Simulation summary

compound  symmetry  functional  result
tetragonal BaPt<sub>2</sub>As<sub>2</sub>  I4/mmm  DFT-PBEsol  resistivity times mean free path, ρλ (along c) 17.96 10⁻¹⁶ Ω m²; Poisson's ratio (Hill average) 0.315; longitudinal speed of sound in a polycrystal 3.805 km/s; transverse speed of sound in a polycrystal 1.978 km/s; elastic Debye temperature 239.2 K
rhombohedral Sn<sub>2</sub>Cd<sub>2</sub>SSe<sub>3</sub>  R3m  MACE-MPA-0 (machine-learned potential)  formation energy -0.45 eV per atom